Computed values

According to PBEsol, CeIrAl4Ga2 (P4/mmm) (using the CeIrAl4Si2 cell parameters) (remark: doubtful: the average over energy may be far from the value at the Fermi level itself, and can even change the other way) has a density of states within about 0.2 eV of the Fermi energy of 0.776 states/eV per atom. At the OFR2 level, Ti3NO2 (P-3m1) shows a density of states within about 0.2 eV of the Fermi energy of 0.535 states/eV per atom. At the PBEsol level, MoRh6Ga (P4/mmm) (+1.2% uniaxial strain along [100]) shows a density of states within about 0.2 eV of the Fermi energy of 0.685 states/eV per atom, an E(ε) − E(0) of 2.357 meV/atom and a stress along the uniaxial loading direction (positive for tension) of 4.448 GPa. At the PBEsol level, La4Ir3Sn (Pmm2) (pressure: 3 GPa) shows a density of states within about 0.2 eV of the Fermi energy of 0.636 states/eV per atom. At the PBEsol level, Ta2Ti2WRu3 (P4mm) shows a density of states within about 0.2 eV of the Fermi energy of 0.488 states/eV per atom, a VRH shear modulus G of 92.05 GPa, a Young's modulus (Voigt–Reuss–Hill average) of 245.2 GPa, a C11 of 382.1 GPa, a C12 of 191.8 GPa and a C13 of 156.2 GPa. At the v2-sregTM level, Nb3B4 (Immm) shows a density of states within about 0.2 eV of the Fermi energy of 0.294 states/eV per atom. According to GAM, CsRbIrCl4Br2 (I-4m2) (+3.6% equibiaxial strain in (001)) (remark: doubtful: the average over energy may be far from the value at the Fermi level itself, and can even change the other way) has a density of states within about 0.2 eV of the Fermi energy of 0.735 states/eV per atom. According to SCAN, CoNiAl2 (P4/mmm) has a density of states within about 0.2 eV of the Fermi energy of 0.491 states/eV per atom and a mean carrier speed at the Fermi energy of 4.203 10⁵ m/s. At the PBEsol level, In6GaBi (P4/mmm) (+3% equibiaxial strain in (100)) shows a density of states within about 0.2 eV of the Fermi energy of 0.445 states/eV per atom and a direction-averaged in-plane stress σ_ip (positive for tension) of 0.700 GPa. At the r2SCAN level, Pd2Zn3 (P-3m1) (+1% equibiaxial strain in (0001)) shows a density of states within about 0.2 eV of the Fermi energy of 0.348 states/eV per atom, an E(ε) − E(0) of 1.688 meV/atom and a direction-averaged in-plane stress σ_ip (positive for tension) of 1.873 GPa. According to TM, V5Ir (Cmmm) has a density of states within about 0.2 eV of the Fermi energy of 0.778 states/eV per atom. At the r2SCAN level, HfMoN2 (P-6m2) (-1.5% biaxial strain in the (10-10) plane) shows a density of states within about 0.2 eV of the Fermi energy of 0.360 states/eV per atom, an E(ε) − E(0) of 6.575 meV/atom and a direction-averaged in-plane stress σ_ip (positive for tension) of -6.145 GPa. At the OFR2 level, Al3As2Sb (P-3m1) shows a density of states within about 0.2 eV of the Fermi energy of 0.316 states/eV per atom. According to AM05, LuGa2Al2 (I4/mmm) (+1% equibiaxial strain in (001)) has a density of states within about 0.2 eV of the Fermi energy of 0.419 states/eV per atom. According to rMS-RPBEl, CoNiGe2Si2 (R3m) (at 7.5 GPa) has a density of states within about 0.2 eV of the Fermi energy of 0.186 states/eV per atom. At the BLYP level, TiRuCoCu (Pmmm) shows a density of states within about 0.2 eV of the Fermi energy of 0.854 states/eV per atom, a mean carrier speed at the Fermi energy of 3.098 10⁵ m/s, a degree of spin polarisation around E_F of -32.78 % and a largest single-site spin moment (m_max) of 1.038 μB. According to LDA, In (P63/mmc) has a density of states within about 0.2 eV of the Fermi energy of 0.400 states/eV per atom. At the MS-B86bl level, MnRu5Si4 (P4/mmm) (remark: not the ground state) shows a density of states within about 0.2 eV of the Fermi energy of 0.342 states/eV per atom and a largest single-site spin moment (m_max) of 3.515 μB. According to HSE12s, LaRuCrSi2 (I-4m2) has a density of states within about 0.2 eV of the Fermi energy of 0.387 states/eV per atom, a degree of spin polarisation around E_F of 2.39 % and a largest single-site spin moment (m_max) of 3.388 μB. At the HSE06 level, Y3Co2In3 (P-62m) shows a density of states within about 0.2 eV of the Fermi energy of 0.473 states/eV per atom. At the r2SCAN level, CsGeO (I4/mmm) shows a density of states within about 0.2 eV of the Fermi energy of 0.231 states/eV per atom. At the r2SCAN level, Ti2Ni4ZnAl (P-3m1) (-3.6% uniaxial strain along [1-100]) shows a density of states within about 0.2 eV of the Fermi energy of 0.724 states/eV per atom, an E(ε) − E(0) of 10.13 meV/atom and a stress along the uniaxial loading direction (positive for tension) of -6.933 GPa. At the optB88-vdW level, Ti2PdNiSi4 (Pm) (using the Hf2PdNiSi4 cell parameters) shows a density of states within about 0.2 eV of the Fermi energy of 0.642 states/eV per atom. According to PBEsol, HfMnCoPt (Pmmm) (+1% equibiaxial strain in (001)) has a density of states within about 0.2 eV of the Fermi energy of 0.642 states/eV per atom, a mean carrier speed at the Fermi energy of 3.525 10⁵ m/s, a degree of spin polarisation around E_F of -63.96 %, a largest single-site spin moment (m_max) of 3.145 μB, an E(ε) − E(0) of 2.389 meV/atom and a direction-averaged in-plane stress σ_ip (positive for tension) of 2.594 GPa. According to HSE06, Sc2SbO2 (I4/mmm) has a density of states within about 0.2 eV of the Fermi energy of 0.093 states/eV per atom. According to r2SCAN, Nb2NiBi (P21/m) (+1% equibiaxial strain in (010)) has a density of states within about 0.2 eV of the Fermi energy of 0.810 states/eV per atom, an E(ε) − E(0) of 1.337 meV/atom and a direction-averaged in-plane stress σ_ip (positive for tension) of 1.010 GPa. At the HSE06 level, YGaCu2O2Se2 (P4mm) shows a density of states within about 0.2 eV of the Fermi energy of 0.130 states/eV per atom. According to PBEsol, CsCl-type TiRu (applied [110]–[001] shear of +4.5%) has a density of states within about 0.2 eV of the Fermi energy of 0.254 states/eV per atom, a mean carrier speed at the Fermi energy of 7.279 10⁵ m/s, an E(ε) − E(0) of 8.171 meV/atom and a shear stress of 4.154 GPa. According to PBEsol, LuYTl6 (P4/mmm) (+3% shear strain between [100] and [001]) has a density of states within about 0.2 eV of the Fermi energy of 0.435 states/eV per atom, an E(ε) − E(0) of 2.129 meV/atom and a shear stress of 0.894 GPa. At the vdW-DF level, 1T-TiSe2 (P-3m1) (+1.5% uniaxial strain along [1-100], other dimensions held) shows a density of states within about 0.2 eV of the Fermi energy of 0.270 states/eV per atom, a mean carrier speed at the Fermi energy of 2.507 10⁵ m/s, an E(ε) − E(0) of 1.734 meV/atom and a stress along the uniaxial loading direction (positive for tension) of 1.510 GPa. At the optB88-vdW level, MgHfYAg (P4mm) shows a density of states within about 0.2 eV of the Fermi energy of 1.062 states/eV per atom and a mean carrier speed at the Fermi energy of 2.645 10⁵ m/s. At the r²SCAN+rVV10 level, SiSe (F-43m) shows a density of states within about 0.2 eV of the Fermi energy of 0.390 states/eV per atom, a mean carrier speed at the Fermi energy of 5.920 10⁵ m/s and an energy relative to the Cmc21 phase of 871.5 meV/atom.